At the HSE12s level, Al₂BaS₄ [I422, tetragonal] shows a calculated direct gap Eg,dir of 4.947 eV. In experiments on Al2BaS4 (cubic, Pa-3), the band gap is 4.1 eV. According to PET-MAD-S 1.6 (machine-learned potential), ZnGeN₂ [R3m, rhombohedral] has a wavenumber of the lowest-lying optical phonon at the Brillouin zone centre (negative if imaginary) of 132.7 cm⁻¹. At the MACE-MPA-0 (machine-learned potential) level, Zn₂K₂STeSe [Cm, monoclinic] shows a heat of formation of -0.90 eV per atom. At the r2SCAN+rVV10+SOC level, Au₄Ti [I4/m, tetragonal] (+2% biaxial strain in (001), no Poisson relaxation) shows a calculated VBM–CBM gap of 0.00 eV. At the PET-OMat-S (machine-learned potential) level, Sn₂Ta₅C₃ [R3̄m, rhombohedral] shows a B0 of 184 GPa. According to DFT-r2SCAN, In₂YbO₄ [C2/m, monoclinic] has an atomic volume of 14.5 Å3/atom. According to DFT-HSE06, CuOsSc₂ [P4/mmm, tetragonal] has an atomic volume of 17.2 Å3/atom. According to DFT-r2SCAN, CdHfSi2O7 [C2] has a ρ_calc of 5.684 g/cm³, an average nearest-neighbor distance of 1.717 Å, an a-axis length of 6.804 Å, a lattice parameter c of 4.717 Å and a ∠(a, c) of the conventional cell of 102.5 deg. At the vdW-DF-C09 level, MoRh2Pt [Pmm2] (+2.25% uniaxial strain along [010], other dimensions held) shows a DOS near EF (about ±0.2 eV) of 1.102 states/eV per atom, a mean magnitude of the group velocity on the Fermi surface of 3.496 10⁵ m/s, a total energy per atom referenced to zero strain of 11.37 meV atom⁻¹ and a uniaxial stress (+ tensile, − compressive) of 10.73 GPa. At the DFT (LDA) level, In₂GaFe₃ [P4/mmm, tetragonal] (remark: doubtful: it relaxed to a cell whose proportions differ from the given one's by over 8%) shows an orbital magnetic moment of the most magnetic element of 0.054 μB and a polycrystalline Poisson's ratio ν (Hill average) of 0.319. According to DFT-HSE06, In₄Au₃Co [P3̄m1, trigonal] has a heat of formation of -0.04 eV per atom. At the DFT (LDA) level, CdSb₂ [I4₁22, tetragonal] shows a single-crystal elastic constant C33 of 69.59 GPa, a single-crystal elastic constant C44 of 26.85 GPa and a polycrystalline Poisson's ratio ν (Hill average) of 0.335. According to rVV10, Mn3FeCo4 [P4/mmm] has a B0 of 194 GPa. At the DFT-PBEsol level, MgZnSn2P4O16 [C2/m] shows an electron effective mass m* of 0.48 mₑ. At the DFT-PBEsol level, Ga₂Rb₂As₂O [C2/m, monoclinic] shows an atomic volume of 24.0 Å3/atom. According to r2SCAN+rVV10, Nb₂Si₂CGe₃ [Cmm2, orthorhombic] (lattice fixed to that of Pb₂Si₂CGe₃) has a DOS near EF (about ±0.2 eV) of 0.766 states/eV per atom. According to DFT (LDA), NiB₄ [R3̄m, rhombohedral] (+1.6% biaxial strain in (0001), no Poisson relaxation) has a DOS near EF (about ±0.2 eV) of 0.180 states/eV per atom, a total energy per atom referenced to zero strain of 6.105 meV atom⁻¹ and an average in-plane stress (tensile positive) of 8.420 GPa. At the DFT-PBEsol level, Co4PtCu [Pmm2] shows a magnetic moment of 1.16 μB per atom. At the v2-sregTM level, ordered Hf₀.₈Zr₀.₂Mn [P4/mmm, tetragonal] (alternating spin-up and spin-down (100) planes) shows a magnetic moment of 0.00 μB per atom. According to DFT-PBEsol, PtZrSi₃ [P2/m, monoclinic] has a θD^el of 396.4 K. According to DFT-HSE06, MnK₂CsSe₄ [I4̄2m, tetragonal] (120° spin spiral) has a magnetic moment of 0.00 μB per atom. According to rMS-RPBEl, ordered Si₀.₅Ge₀.₅ [Pmma, orthorhombic] has an atomic volume of 21.6 Å3/atom. At the r2SCAN-L level, SnAgCa₄N₂ [Amm2, orthorhombic] ([001] axis strained uniaxially by +2.4%) shows a calculated VBM–CBM gap of 0.00 eV. According to DFT (LDA), Mg3Y3PtCu2 [P-62m] (at 2 GPa) has a calculated VBM–CBM gap of 0.00 eV. At the AM05 level, Sn₃Ni₃In [Cm, monoclinic] (remark: doubtful: it includes the strain energy of another functional's geometry) shows a heat of formation of -0.26 eV per atom. At the DFT-PBEsol level, Rh₂CrMg [P4/mmm, tetragonal] shows a polycrystalline longitudinal sound velocity of 5.410 km s⁻¹, a vt (polycrystal) of 2.755 km s⁻¹ and a θD^el of 382.4 K. At the DFT-r2SCAN level, MgZnPbTiO6 [R3] shows a calculated direct gap Eg,dir of 2.356 eV. According to PET-OMat-S (machine-learned potential), Fe₂NbCa₃S₉ [P3̄m1, trigonal] has an atomic volume of 20.6 Å3/atom. At the MACE-MPA-0 (machine-learned potential) level, AgIr₂LiO₆ [R3, rhombohedral] ([112̄0] axis strained uniaxially by -1%) shows a total energy per atom referenced to zero strain of 0.456 meV atom⁻¹ and a uniaxial stress (+ tensile, − compressive) of -1.323 GPa. According to PET-MAD-S 1.6 (machine-learned potential), Al4GaAs5 [I-4] has an atomic volume of 22.9 Å3/atom. According to DD-RSH-CAM, HgPbSrO₂Cl₂ [Cm, monoclinic] has a calculated direct gap Eg,dir of 5.119 eV. At the vdW-DF3-opt2 level, Ni2AuIn4 [R-3m] shows a DOS near EF (about ±0.2 eV) of 0.484 states/eV per atom.